Calculated properties

Pca2₁ ZrO2:C (3.12% anion-site substitution, 3.12% of O sites vacant for charge compensation), Zr32C2O60 supercell, cell shape and volume relaxed to zero stress | LDA (remark: not checked against measurements) | lattice constant a 5.183 Å | lattice constant b 5.042 Å | lattice constant c 5.055 Å
the aqueous cleavage of the Si-Si bond of Si(SiH3)(OH)2-SiH3 (a cluster model of silicon) by HF2⁻, 4 further explicit waters, etchant at 1 mol/L, associative path | ωB97M-V/SMD//B3LYP-D4 (remark: this method missed its lab check) | Gibbs energy barrier at 25 °C (largest rise from the reactants or any minimum reached first) 48.1 kJ/mol | log10 of the Eyring rate per bond in s⁻¹ (25 °C, 1 mol/L of etchant) 4.4 | log10 of the second-order Eyring rate constant per bond in L mol⁻¹ s⁻¹ (25 °C, dilute limit) 4.4
a-GaZnO (Ga:Zn = 1:5), Zn atom (bonded to 4 O; to 5 O without the defect; 2.85 Å from the defect) at an O vacancy (charge +2; the missing O was bonded to 4 Zn; nearest metals Zn at 2.0 Å, Zn at 2.2 Å, Zn at 2.6 Å, Zn at 2.9 Å and Zn at 3.3 Å) | LAK on r²SCAN geometries (remark: such values missed their lab check; a learned potential made the glass) | quadrupole coupling C_Q of ⁶⁷Zn 12.3 MHz
W2C [P-31m], V migration by the interstitial mechanism | optB86b-vdW on r²SCAN geometries (remark: not checked against measurements) | migration barrier (within the (001) plane) 1.20 eV | migration barrier (in all three dimensions) 2.11 eV | solution energy at the highest saddle (against bulk V) 4.93 eV
an O vacancy with added F near the interface of Al2O3 on As-terminated In0.5Ga0.5As(001), 2.8 Å into the amorphous Al2O3 from interface 1, the upper As-terminated (001) face of In0.5Ga0.5As against Al2O3 | HSE06 (remark: one site in one model; shallow levels aren't counted) | stable charge across the gap of In0.5Ga0.5As 1 e
[Hf(C5H7O2)(OH)(H2O)4]^2+ + C5H8O2 <=> [Hf(C5H7O2)2(H2O)4]^2+ + H2O (aqueous), ligand, in any protonation state: acetylacetonate | ωB97M-V/C-PCM//B3LYP-D4 with no outer waters (remark: not checked against measurements, and ωB97M-V/SMD's mean absolute error on binding constants is 9.3 log units) | log10 of the equilibrium constant at 25 °C 7.1
α-cristobalite SiO2(101) at a single-silanol coverage of 4.9 groups/nm², etch step (*O)3Si(NH2) + HCl(g) → (*O)3SiCl + NH3(g) (HCl replacing NH2), 1.63 nm² surface cell | HSE06-D3(BJ)//r²SCAN+rVV10 (remark: not checked against measurements; a proton is already shared or passed in the adsorbed state) | adsorption energy before reaction (negative if bound) -0.86 eV
wurtzite InN [P63mc], La on In's site, neutral | HSE06 | on-site force constant of La (softest direction) 12.4 eV/Å² | on-site force constant of La (intermediate direction) 14.5 eV/Å² | on-site force constant of La (stiffest direction) 14.5 eV/Å²
elementary step cyclo[CCCH2CH2CCHCH2CH]* → cyclo[CCCH2CH2CCCH2CH]* + H* on the Ir(100) surface | harmonic transition-state theory on RPBE//rev-vdW-DF2 | log10 of the forward rate constant in s⁻¹ (200 °C) 11.7 | log10 of the forward rate constant in s⁻¹ (300 °C) 11.9 | log10 of the forward rate constant in s⁻¹ (400 °C) 12.1 | log10 of the backward rate constant in s⁻¹ (300 °C, per site at unit coverages) 6.5
Hf segregant at the Ti-terminated Ru(0001)/TiN(111) coincidence interface, most open Ru site substituted (one solute per 1.01 nm²), 16:13 commensurate cells, misorientation 13.9°, TiN strains 0.3% and 0.3% | r²SCAN (remark: not checked against measurements; an idealized interface, with no sites tried inside the TiN) | segregation energy from a substitutional site in bulk Ru (negative if bound) 0.22 eV
monoclinic hafnium(IV) oxide [P21/c, no. 14], C_O–Sn_Hf pair, most stable geometry for each charge state | r²SCAN (remark: not checked against measurements) | lowest principal value of the elastic dipole (positive if it expands the crystal) (charge +4, Fermi level at the valence band top) 3.9 eV | middle principal value of the elastic dipole (positive if it expands the crystal) (charge +4, Fermi level at the valence band top) 24.0 eV | highest principal value of the elastic dipole (positive if it expands the crystal) (charge +4, Fermi level at the valence band top) 27.5 eV
reaction Sc(cyclo[C(CH2)CHCHCHCH])(MeCp)2* → Sc(MeCp)2* + cyclo[C(CH2)CHCHCHCH]* on Al/Sc-terminated Al3Sc(111) | harmonic transition-state theory on rev-vdW-DF2 (remark: this method missed its lab check on barriers; the surface itself rearranges) | log10 of the backward rate constant in s⁻¹ (300 °C, per site at unit coverages) 6.4
w-aluminium nitride, Ca_Al–Ca_Al pair, charge -1, spin 1/2, about Cs symmetry, nucleus: Ca with 4 N at 2.18 to 2.24 Å, part of the defect, 2.21 Å from the atom with the most spin | DD-PBE0 on HSE06 geometries | quadrupole coupling eQVzz/h of ⁴³Ca -3.19 MHz | net spin on the atom (in its Voronoi cell) 0.036 electrons
H-covered 4H-SiC(000-1), reaction Cl(g) + H* → HCl(g) (abstraction by a radical) at a surface C atom, 0.98 nm² cell | HSE06-D3(BJ)//r²SCAN+rVV10 (remark: its k-points omit Γ, so the gap may be too wide) | theoretical gap of the thin slab with its surface states (before the step) 3.82 eV | highest occupied level of the slab (before the step, relative to vacuum) -4.52 eV | lowest unoccupied level of the slab (before the step, relative to vacuum) -0.71 eV | theoretical gap of the thin slab with its surface states (after the step, with any gaseous product gone) 1.93 eV | highest occupied level of the slab (after the step, with any gaseous product gone, relative to vacuum) -4.64 eV | lowest unoccupied level of the slab (after the step, with any gaseous product gone, relative to vacuum) -2.71 eV
slab model of the orthorhombic Pca21 ZrO2 (011) surface (free-standing, 8 cation layers), c-axis polarization, NH-for-O substitution on both sides of the slab (1 per side, cell area 38 Å²) | r²SCAN on r²SCAN+rVV10 geometries (remark: not checked against measurements; includes the effect of the field from its faces' net charge; the bare film is only metastable; it may have no barrier to the lower form; only metastable) | energy change from the bare film (per O replaced by NH, taking up NH3 and giving off H2O, negative if favorable) 1.144 eV
amorphous In-Ga-Zn-O (In:Ga:Zn = 1:1:4), O atom (neighbours Ga at 1.86 Å (which has 4 O), Zn at 1.95 Å (4 O), Zn at 1.95 Å (4 O)), defect-free, melt-quenched sample 5, broadened by 1 eV, energy scale aligned to the experimental peak of ZnO | r²SCAN with a full core hole (remark: such values missed their lab check; a learned potential made the glass) | onset of the O K-edge absorption (where the cross-section reaches 0.25 Mb) 532.04 eV | centroid of the O K-edge absorption (over 528 to 548 eV) 538.48 eV | peak energy of the O K-edge absorption (1st of 2 peaks) 534.3 eV | peak energy of the O K-edge absorption (2nd of 2 peaks) 536.5 eV
iridium(IV) oxide [P42/mnm, no. 136], vacancy-mediated migration of scandium, Ir-site substitutional–vacancy pair, vacancy also on the Ir site | optB86b-vdW on r²SCAN geometries (remark: the same calculation in r2SCAN missed its lab check) | activation energy of diffusion at a fixed vacancy concentration 4.45 eV
the reaction N2H4* → 2 NH2* on Ru(0001) precovered with 9.8 CO per nm², 1.02 nm² cell | rev-vdW-DF2 (remark: this method missed its lab check on clean surfaces' barriers) | activation barrier from the adsorbed reactant 0.79 eV | reverse activation barrier from the separately adsorbed products 1.89 eV | energy of the transition state less that on the clean surface, both relative to the gas -0.05 eV
Sb2Te3, recoiling Te atom, tetradymite structure, bonded to 3 Sb, 140-atom cell at 0 K, at r2SCAN+rVV10's lattice, kicked along [-0.48 1 -0.52 -0.01], 46° from pointing at a bonded neighbour, on a line that passes 0.2 Å from the Te atom 4.3 Å ahead | r²SCAN molecular dynamics (remark: not checked against measurements; from the kinematics of one head-on collision with a free atom) | minimum Xe ion energy to give the threshold recoil (for any lasting damage) 13.7 eV | minimum electron energy to give the threshold recoil (for any lasting damage) 526 keV
the aqueous cleavage of the Si-O bond of Si(C2H5)(CH3)2-OSiH3 (a cluster model of a silylated oxide or low-k film) by HF2⁻, 3 further explicit waters, etchant at 1 mol/L, an alternative to the lowest path found, direct path with no adduct | ωB97M-V/SMD//B3LYP-D4 (remark: this method missed its lab check) | Gibbs energy barrier at 25 °C (largest rise from the reactants or any minimum reached first) 86.8 kJ/mol
wurtzite AlN with Mg on 16.7% of the cation sites and Si on 16.7% of the cation sites, (0001) film at -2% biaxial strain, one quasi-random Al32Mg8Si8N48 cell, lowest unconstrained path found for polarization reversal in 48 formula units | r²SCAN+rVV10 | volume per cation site (at the transition state) 20.74 Å³ | c/a ratio (at the transition state) 1.682 | theoretical band gap (at the transition state) 3.07 eV
the aqueous conversion of [Zr(C6H5O7)(H2O)5]⁺ (square antiprismatic, singlet, ligand bound by 1 alcohol O and 2 carboxyl O, protonated at carboxyl O) to [Zr(C6H5O7)(H2O)4]⁺ (capped trigonal prismatic, singlet, ligand bound by 1 alcohol O and 2 carboxyl O, protonated at carboxyl O), balanced by liquid water; ligand, in any protonation state: citrate | ωB97M-V/SMD//B3LYP-D4 with no outer waters (remark: not checked against measurements) | standard Gibbs energy change at 25 °C 10.3 kJ/mol
hydroxylated α-phase Al2O3(0001) at 15.3 bridging OH per nm², reaction O-H* + Al(iPr)3 → O-Al(iPr)2* + C3H8 (first ligand exchange), 1.37 nm² supercell | r²SCAN+rVV10 | length of the new Al-O bond in the product 1.89 Å
CCCC(CF2)O* dissociating to CCCC(CF)O* + F* on Al/Cu-terminated η2-CuAl(001) (b < c < a) | optB88-vdW//rev-vdW-DF2 (remark: not checked against measurements; the surface itself rearranges) | reaction energy (each species adsorbed separately) -1.86 eV